* monoclinic GeN8Si4Zr [Pm]: DFT-PBEsol mean electron effective mass 0.73 m_e
* cubic rubidium cadmium chloride [Pm-3m]: DFT (LDA) mean electron effective mass 0.24 m_e
* rhombohedral Sb2Se2SnTe2 [R3m], nanosheet, number of layers: 1: DFT (LDA) mean electron effective mass 0.11 m_e
* cubic BaHf2O6Sr [Fm-3m]: DFT-PBE mean electron effective mass 0.48 m_e
* monoclinic S3Sb4Se3 [P2/m], nanosheet, 3 monolayers: PBE+D3(BJ) (remark: doubtful: the gap is so narrow that the bands may be inverted) mean electron effective mass 0.14 m_e
* tetragonal gold monoiodide [P4_2/ncm], nanosheet, number of layers: 1: DFT (LDA) mean electron effective mass 1.21 m_e
* monoclinic BiS3Sb [Cm], nanosheet, number of layers: 1: PBE+D3(BJ) mean electron effective mass 0.28 m_e
* rhombohedral BiInSe3 [R3m]: DFT (LDA) (remark: doubtful) mean electron effective mass 0.22 m_e
* CdInAlO4 [R3m]: BLYP mean electron effective mass 0.25 m_e
* tetragonal scandium niobate [I-4m2]: DFT-PBEsol (remark: doubtful) mean electron effective mass 0.46 m_e
* triclinic NbO8TaY2 [P1]: DFT (LDA) mean electron effective mass 1.41 m_e
* PAsO4 [Pnma], sheet, 2 layers: rev-vdW-DF2 (remark: doubtful) mean electron effective mass 1.07 m_e